Simulation summary

We ran r2SCAN meta-GGA on the (10-10) surface of trigonal Ba3O9WY2 (space group P-3m1, No. 164) (terminated by a half layer of O, with BaY beneath, from the bulk band edges) and found that its ionization energy is 5.92 eV.